DFT results

Ca2NiGa2 [C2/m] by DFT-r2SCAN => ⟨V_Bader⟩(Ca) 15.2 Å^3, ⟨V_Bader⟩(Ni) 21.1 Å^3, ⟨V_Bader⟩(Ga) 28.6 Å^3
La3Ru2Ga7 [Cmmm, orthorhombic] by DFT-r2SCAN => ⟨V_Bader⟩(La) 24.5 Å^3, ⟨V_Bader⟩(Ru) 20.8 Å^3, ⟨V_Bader⟩(Ga) 20.8 Å^3
TaNiVS4 [Imma, orthorhombic] by DFT-r2SCAN => ⟨V_Bader⟩(Ni) 12.7 Å^3, ⟨V_Bader⟩(Ta) 12.4 Å^3, ⟨V_Bader⟩(V) 9.8 Å^3, ⟨V_Bader⟩(S) 21.5 Å^3
Cs2PbZnBr6 [Fm-3m] by r²SCAN+rVV10 => ⟨V_Bader⟩(Cs) 40.0 Å^3, ⟨V_Bader⟩(Pb) 23.6 Å^3, ⟨V_Bader⟩(Zn) 11.4 Å^3, ⟨V_Bader⟩(Br) 37.8 Å^3
Ta3Ru [P4/mmm, tetragonal] by DFT-r2SCAN => ⟨V_Bader⟩(Ta) 16.1 Å^3, ⟨V_Bader⟩(Ru) 19.0 Å^3
CsMgCoH6 [P312, trigonal] by DFT-r2SCAN => ⟨V_Bader⟩(Cs) 39.9 Å^3, ⟨V_Bader⟩(Mg) 6.1 Å^3, ⟨V_Bader⟩(Co) 12.2 Å^3, ⟨V_Bader⟩(H) 9.9 Å^3
Pt8Ge2B [C2/m, monoclinic] by DFT-r2SCAN => ⟨V_Bader⟩(Pt) 17.4 Å^3, ⟨V_Bader⟩(Ge) 11.0 Å^3, ⟨V_Bader⟩(B) 5.9 Å^3
CdB3O3(OH)5·H2O [P-1] by r²SCAN+rVV10 => ⟨V_Bader⟩(Cd) 13.7 Å^3, ⟨V_Bader⟩(H) 1.8 Å^3, ⟨V_Bader⟩(B) 1.3 Å^3, ⟨V_Bader⟩(O) 14.9 Å^3
Am3TaO7 [Cmcm, orthorhombic] by DFT-r2SCAN => ⟨V_Bader⟩(Am) 17.5 Å^3, ⟨V_Bader⟩(Ta) 9.1 Å^3, ⟨V_Bader⟩(O) 13.5 Å^3
TlSrLaCl6 [P-31c] by r²SCAN+rVV10 => ⟨V_Bader⟩(Tl) 33.4 Å^3, ⟨V_Bader⟩(Sr) 19.0 Å^3, ⟨V_Bader⟩(La) 20.9 Å^3, ⟨V_Bader⟩(Cl) 37.3 Å^3
C32H26O6 [P-1, triclinic] by r²SCAN+rVV10 => ⟨V_Bader⟩(C) 9.5 Å^3, ⟨V_Bader⟩(H) 6.4 Å^3, ⟨V_Bader⟩(O) 15.3 Å^3
CoRh3Pt12 [P4/mmm, tetragonal] by DFT-r2SCAN => ⟨V_Bader⟩(Co) 9.7 Å^3, ⟨V_Bader⟩(Rh) 13.4 Å^3, ⟨V_Bader⟩(Pt) 15.6 Å^3
Na2Zn3(SeO3)4·2H2O [C2/c] by r²SCAN+rVV10 => ⟨V_Bader⟩(Na) 8.5 Å^3, ⟨V_Bader⟩(Zn) 9.7 Å^3, ⟨V_Bader⟩(H) 1.9 Å^3, ⟨V_Bader⟩(Se) 16.6 Å^3, ⟨V_Bader⟩(O) 15.5 Å^3
MgAl5S8 [F-43m] by DFT-r2SCAN => ⟨V_Bader⟩(Mg) 6.0 Å^3, ⟨V_Bader⟩(Al) 5.2 Å^3, ⟨V_Bader⟩(S) 28.2 Å^3
KBe2GaCl6 [C2/c, monoclinic] by r²SCAN+rVV10 => ⟨V_Bader⟩(K) 21.5 Å^3, ⟨V_Bader⟩(Be) 1.8 Å^3, ⟨V_Bader⟩(Ga) 25.4 Å^3, ⟨V_Bader⟩(Cl) 29.9 Å^3
Sc5MgRu6 [Immm, orthorhombic] by DFT-r2SCAN => ⟨V_Bader⟩(Sc) 9.9 Å^3, ⟨V_Bader⟩(Mg) 5.2 Å^3, ⟨V_Bader⟩(Ru) 23.0 Å^3
HgHfS2 [R3m, rhombohedral] by r²SCAN+rVV10 => ⟨V_Bader⟩(Hg) 34.2 Å^3, ⟨V_Bader⟩(Hf) 11.9 Å^3, ⟨V_Bader⟩(S) 26.3 Å^3
YScRu [P-62m, hexagonal] by DFT-r2SCAN => ⟨V_Bader⟩(Y) 16.8 Å^3, ⟨V_Bader⟩(Sc) 12.8 Å^3, ⟨V_Bader⟩(Ru) 34.9 Å^3
Sc2Ga2Al [Fdd2, orthorhombic] by DFT-r2SCAN => ⟨V_Bader⟩(Sc) 12.5 Å^3, ⟨V_Bader⟩(Ga) 25.4 Å^3, ⟨V_Bader⟩(Al) 17.2 Å^3
C12H4F4I2N2 [P-1, triclinic] by r²SCAN+rVV10 => ⟨V_Bader⟩(C) 9.7 Å^3, ⟨V_Bader⟩(H) 6.2 Å^3, ⟨V_Bader⟩(N) 19.0 Å^3, ⟨V_Bader⟩(I) 41.8 Å^3, ⟨V_Bader⟩(F) 15.3 Å^3
Cu3Au8 [C2/m, monoclinic] by DFT-r2SCAN => ⟨V_Bader⟩(Cu) 11.4 Å^3, ⟨V_Bader⟩(Au) 17.8 Å^3
FeSb4O12 [P1, triclinic] by r²SCAN+U => ⟨V_Bader⟩(Fe) 7.8 Å^3, ⟨V_Bader⟩(Sb) 9.0 Å^3, ⟨V_Bader⟩(O) 13.5 Å^3
Au8Zn2Ga [C2/m, monoclinic] by DFT-r2SCAN => ⟨V_Bader⟩(Au) 19.1 Å^3, ⟨V_Bader⟩(Zn) 10.9 Å^3, ⟨V_Bader⟩(Ga) 12.6 Å^3
Nb12Sn3Te [Pmmm, orthorhombic] by DFT-r2SCAN => ⟨V_Bader⟩(Nb) 17.2 Å^3, ⟨V_Bader⟩(Sn) 22.2 Å^3, ⟨V_Bader⟩(Te) 23.8 Å^3
HoCo5P3 [Pnma, orthorhombic] by DFT-r2SCAN => ⟨V_Bader⟩(Ho) 13.5 Å^3, ⟨V_Bader⟩(Co) 10.4 Å^3, ⟨V_Bader⟩(P) 13.9 Å^3
TiRh2Cu [P4/mmm, tetragonal] by DFT-r2SCAN => ⟨V_Bader⟩(Ti) 9.0 Å^3, ⟨V_Bader⟩(Rh) 16.6 Å^3, ⟨V_Bader⟩(Cu) 11.5 Å^3
GdOs2GeSi [I4mm, tetragonal] by DFT-r2SCAN => ⟨V_Bader⟩(Gd) 16.7 Å^3, ⟨V_Bader⟩(Os) 21.2 Å^3, ⟨V_Bader⟩(Ge) 16.2 Å^3, ⟨V_Bader⟩(Si) 11.6 Å^3
SrIrIn3Ga [Pmma] by DFT-r2SCAN => ⟨V_Bader⟩(Sr) 19.8 Å^3, ⟨V_Bader⟩(Ir) 25.0 Å^3, ⟨V_Bader⟩(In) 25.1 Å^3, ⟨V_Bader⟩(Ga) 16.9 Å^3
V3Al7 [C2/m, monoclinic] by DFT-r2SCAN => ⟨V_Bader⟩(V) 14.2 Å^3, ⟨V_Bader⟩(Al) 14.7 Å^3
Sc5Co4Ir [P4/mmm, tetragonal] by DFT-r2SCAN => ⟨V_Bader⟩(Sc) 10.5 Å^3, ⟨V_Bader⟩(Co) 20.1 Å^3, ⟨V_Bader⟩(Ir) 24.4 Å^3
C17H18N2OS [P-1] by r²SCAN+rVV10 => ⟨V_Bader⟩(C) 9.9 Å^3, ⟨V_Bader⟩(H) 6.4 Å^3, ⟨V_Bader⟩(O) 17.5 Å^3, ⟨V_Bader⟩(N) 13.6 Å^3, ⟨V_Bader⟩(S) 32.4 Å^3
La4GeAs2Se [P2/m] by r²SCAN+rVV10 => ⟨V_Bader⟩(La) 23.4 Å^3, ⟨V_Bader⟩(Ge) 36.7 Å^3, ⟨V_Bader⟩(As) 35.5 Å^3, ⟨V_Bader⟩(Se) 34.3 Å^3